Calculated properties

| crystal | symmetry | case | functional | remark | result |
|---|---|---|---|---|---|
| Al(CH3)Cl2 adsorbed on Rh(111) | - | - | detailed balance with unit sticking on r2SCAN+rVV10//rev-vdW-DF2 | the same calculation in rev-vdW-DF2 missed its lab check on binding energies; the slab's lower magnetic state isn't used | log10(k_des/s⁻¹) at 200 °C -8.2; log10(k_des/s⁻¹) at 300 °C -3.9; log10(k_des/s⁻¹) at 400 °C -0.8 |
| 180° domain wall parallel to (11-20) in Al0.917Sc0.042Y0.042N (wurtzite, P6_3mc) | - | armchair 180° wall, one random site decoration, 240 sites | r2SCAN+rVV10 | - | mean bond distance around Al atoms in the domain interior 1.898 Å; mean bond distance around Sc atoms in the domain interior 2.054 Å; mean bond distance around Y atoms in the domain interior 2.186 Å; Al mean bond length (domain wall) 1.891 Å; Sc mean bond length (domain wall) 2.047 Å; Y mean bond length (domain wall) 2.224 Å |
| monoclinic (P21/c) Hf0.5Zr0.5O2 with Ge on 6.25% of the cation sites and uncompensated vacancies on 1.56% of the O sites | - | stress-free, one quasi-random Hf15Zr15Ge2O63 cell | r2SCAN+rVV10 | - | average Bader charge per Ge atom 1.95 e; average Bader charge per Hf atom 2.72 e; average Bader charge per Zr atom 2.68 e; average Bader charge per O atom -1.35 e |
| [Ga(NH3)3(H2O)3]³⁺(aq) + NH3(aq) ⇌ [Ga(NH3)4(H2O)2]³⁺(aq) + H2O | - | - | ωB97M-V/SMD//B3LYP-D4 with 12 explicit outer waters | this method missed its lab check; the method's mean absolute error on like measurements is 1.8 log units | log10 of the association constant at 25 °C 2.4; ΔG° of reaction at 25 °C -13.5 kJ/mol |
| HfSiO4 | I41/amd | B on Si's site next to a vacancy of O, in its lowest form at each charge | DD-r2SCAN | not checked against measurements | charge-state +1 relaxation volume, Fermi level pinned to the valence band edge -4.8 Å^3; ΔV_rel (q = +1, E_F = E_C) -0.9 Å^3; biaxial strain coefficient of the formation energy ((001) plane, tensile strain positive) in charge state +1, Fermi energy at the valence-band maximum 38 meV/%; minimum ∂E_form/∂ε over orientations, uniaxial tension along [100] with lateral relaxation, charge state +1, Fermi level at E_v -38 meV/%; maximum strain derivative of the defect formation energy over orientations, uniaxial tension along [100], charge state +1, Fermi level at the VBM 75 meV/% |
| pre-reaction complex for Mo(CO)5 + Si(NH2)(OSiH3)3 → MoH(NHSi(OSiH3)3)(CO)5 in the gas phase | - | singlet; second reactant: a molecular model of an amino group on oxide; surface modeled: silicon oxynitride | ωB97X-D3(BJ) | - | relative entropy at 298 K and 1 bar (vs. separated reactants) -192.2 J/(mol K); Hirshfeld group charge Q of the atoms originating from the first reactant -0.13 e |
| amorphous Al2O3 with 7.2 OH per nm² | - | reaction O-H* + MoO2Cl2 → O-MoO2Cl* + HCl at a full inhibitor layer of benzotriazole (bound by benzotriazole + OH* → C6H4N3* + H2O; 3.6 per nm²), 1.11 nm² cell, gas at 10 Pa | transition-state theory on r2SCAN+rVV10 | not checked against measurements; one patch of a glass that a learned potential made; the slab has a lower form; with estimated vibrations | log10 of the first-order rate constant for desorption of the gaseous product in s⁻¹ at 400 °C 12.2; log10 of the reaction probability at 400 °C -12.5 |
| the reaction Hf(NH)Br2* → Hf(NH)Br* + Br* on Hf/N-terminated HfN(100) | - | - | r2SCAN+rVV10//rev-vdW-DF2 | this method puts whole depositions too far uphill; the program warned about an electronic state | energy change of the surface reaction, each species adsorbed on its own -0.16 eV |
| monoclinic HfO2 | P2_1/c | carbon interstitial (C_i), charge +3, spin 1/2, about C1 symmetry, nucleus: Hf with 7 O at 2.01 to 2.33 Å, 4.52 Å from the atom with the most spin | DD-PBE0 on HSE06 geometries | this charge is never the stable one | Voronoi spin population of the atom 0.005 electrons |
| freestanding (101)-oriented tetragonal ZrO2 (P42/nmc) thin film with a thickness of 6 cation layers | - | indexed on a 3.6 × 3.6 × 5.2 Å cell, 1×2 cell, bare, doped with 2 Y for Zr and 1 O vacancy per 91 Å² cell, dopants in the outermost cation layer | PBEsol on r2SCAN+rVV10 geometries | the same calculation in r2SCAN+rVV10 missed its lab check | energy change on moving Y from the middle of the film to this layer (negative if favorable) -0.772 eV per Y |
| Mg_Al–O_N pair at the 180° (11-20) domain wall in wurtzite AlN | - | armchair inversion domain wall kept flat as it moves, net defect charge 0, positions (0.333, 0.667, 0) and (0.333, 0.667, -0.5) in the non-polar parent unit cell, 107 Å² of wall per defect pair | HSE06 on r2SCAN+rVV10 geometries | not checked against measurements | migration barrier for the domain-wall step through the defect, easier direction 1.618 eV; barrier to the wall stepping through the defect in the less favourable direction 1.895 eV; overall activation energy for the domain wall to cross the defect, easier direction 2.107 eV; overall energy barrier for the domain wall to pass the defect, harder direction 2.611 eV; domain-wall motion barrier without the defect, for the same wall area 2.017 eV |
| Ge DB backed by three Ge atoms near the Ge(001)/GeO2 interface | - | depth in Ge = 1.4 Å, relative to interface 2 | HSE06 | one site in one model; this method failed its lab check on Si and SiC | 0/-1 CTL with respect to the VBM of Ge 0.12 eV; trap level depth E_c − E_t for the 0/-1 transition, relative to E_c of germanium 0.54 eV; E_t − E_v (0/-1), a-GeO2 3.29 eV; thermodynamic transition level (0/-1), energy below the conduction band minimum of amorphous GeO2 1.89 eV |
| InGaZnO4 | P2/m | oxygen-site nitrogen (N_O), Ga and Zn ordered in rows, charge -1, Cs symmetry, local vibrational mode: the highest of 2 | RPBE at r2SCAN's lattice | its lab check passed, but had no case like this | mode frequency (harmonic) 751 cm^-1 |
| bare Ir(111) | - | surface Ir atom (bonded to H and 9 Ir, and to As of the adsorbate; 0.1 Å above the adsorbate-free surface's top heavy atom; one of 2 alike) beside reacted AsH3 (split into As (on Ir) and 3 × H (on Ir)), coverage 0.98 per nm² | r2SCAN on r2SCAN+rVV10 geometries | other products may be lower | Bader effective charge of iridium in the ground state -0.11 e; Bader atomic charge q(Ir) in the core-hole final state, hole charge counted -0.25 e |
| 2H-MoTe2 | - | molybdenum-site antimony (Sb_Mo), atoms exchanged with reservoirs of the pure elements | HSE06 | a hybrid suits this metal reservoir poorly; not checked against measurements | ΔH_f (E_F = E_VBM + E_g/2) 3.43 eV; ground-state defect charge for E_F − E_V = E_g/2 -1 e; defect formation energy at the valence band maximum (q = +1) 3.28 eV; defect formation energy at the valence band maximum (q = 0) 3.52 eV; defect formation energy at the valence band maximum (q = -1) 4.03 eV; defect formation energy at the valence band maximum (q = -2) 5.04 eV |
| zinc-blende GeSi | F-43m | Y on Si's site, ordered model, charge +1, Y relaxed off the site, no free-carrier scattering, 1e20 defects/cm³ | r2SCAN + T-matrix and Boltzmann transport | this method missed its lab check on dopants that give free carriers; rough, as its electronic state depends on the k-points; the real, disordered material conducts heat much less well; sensitive to a small gap between the defect's levels | average rate of phonon scattering by defects at 0.5 THz from bond-stiffness changes alone 0.071 ns⁻¹; average rate of phonon scattering by defects at 1 THz from bond-stiffness changes alone 1.3 ns⁻¹; average rate of phonon scattering by defects at 1.5 THz from bond-stiffness changes alone 36 ns⁻¹; average rate of phonon scattering by defects at 2 THz from bond-stiffness changes alone 94 ns⁻¹; average rate of phonon scattering by defects at 3 THz from bond-stiffness changes alone 130 ns⁻¹; average rate of phonon scattering by defects at 4 THz from bond-stiffness changes alone 100 ns⁻¹ |
| native oxide of Co metal (wurtzite CoO(0001) model, 5.7 bridging OH groups per nm²) | - | reaction [C4H9S]* + Hf(NMe2)4 → NMe2* + [C4H9S]Hf(NMe2)3 (Hf(NMe2)4 = tetrakis(dimethylamido)hafnium) at a full inhibitor layer of butanethiol (bound by BuSH + OH* → C4H9S* + H2O; 5.7 per nm²), less one molecule per cell,, A = 1.40 nm², P = 10 Pa | transition-state theory on r2SCAN+rVV10 | not checked against measurements; from a constrained structure, not a true saddle; with estimated vibrations | log10(ν / s⁻¹) of the reaction out of the adsorbed state at 250 °C 9.9; log10 of the first-order rate constant for reaction of the adsorbed species, in s⁻¹, at 250 °C -34.8 |
| substitutional Cl on the O site in amorphous Ga-Zn-O (Ga:Zn = 1:1) | - | site: O, original bond lengths: O–Ga 1.92 and 1.96 Å, O–Zn 2.00 and 2.21 Å | HISS | a learned potential made the glass; not checked against measurements; one site in one model | incorporation energy of ½Cl2 into the O vacancy (initial charge 0, final charge +1, Fermi energy at the CBM, negative if exothermic) -2.35 eV; incorporation energy of ½Cl2 into the O vacancy (initial charge +2, final charge +1, Fermi energy at the CBM, negative if exothermic) -3.89 eV |
| hcp Ru (11-21)[1-100] symmetrical tilt grain boundary containing B | - | interstitial solute, 4.77×10¹⁴ atoms/cm² | r2SCAN + Landauer transport | this method missed its lab check on pure metals' clean boundaries; may not be converged | excess specific resistance relative to the clean boundary 0.256 fΩ m²; RA product 0.652 fΩ m²; mean electron reflectivity 50.6 %; Landauer conductance divided by cross-sectional area 0.7762 ×10¹⁵ S/m² |
| amorphous indium gallium zinc oxide with an atomic ratio of In:Ga:Zn = 1:3:6 | - | In atom (bonded to 4 O; to 5 O without the defect; 3.82 Å from the defect) at an O vacancy holding one H (charge -1; as H on metal; the missing O was bonded to 1 Ga and 2 Zn; nearest metals Ga at 1.5 Å, Zn at 1.7 Å, Zn at 1.8 Å, Zn at 2.7 Å and Ga at 3.3 Å) | HSE06 on r2SCAN geometries | such values missed their lab check, which had only other elements; a learned potential made the glass; metals trap two of the electrons, and in HSE06 such forms are almost never as stable as charge +1 | ¹¹⁵In quadrupole coupling C_Q (eQV_zz/h) -299 MHz |
| polar orthorhombic (Pca21) ZrO2 with Tb on 6.25% of the cation sites and compensating vacancies on 1.56% of the O sites | - | stress-free, one quasi-random Zr30Tb2O63 cell | r2SCAN+rVV10 | - | V per cation 34.36 Å^3; mean polar shift of the anions from ideal fluorite positions 0.262 Å |
| bare NiAl(110) | - | C atom (in C4H10Ga; bonded to 3 H and C; one of 2 alike) of reacted GaEt3 (split into C4H10Ga (on Al and Ni) and C2H5 (on Al and Ni)), coverage 1.08 per nm² | PBEsol ΔSCF on r2SCAN+rVV10 geometries | not checked against measurements; other products may be lower | C 1s core-level shift vs. C bonded to 3 H and C in gaseous TEGa (adsorbate-free surface work function added) -0.97 eV |
| Pb at the Σ5 (310)[001] symmetric tilt grain boundary in fcc Cu | - | substituting on the most compressed Cu site, one solute atom per 0.81 nm² | r2SCAN | this method missed its lab check | energy change on moving the solute from a substitutional site in bulk Cu to the segregation site -0.61 eV |
| gaseous ZnCl2 in the saturated vapor over solid ZnCl2 | - | framework structure, space group Pna21, 4 formula units per primitive cell | PBE0-D4//rev-vdW-DF2 | the same calculation in rev-vdW-DF2 missed its lab check on differences between like compounds; melting and decomposition are ignored | equilibrium mole fraction at the temperature corresponding to a vapor pressure of 1 mmHg 0.99 |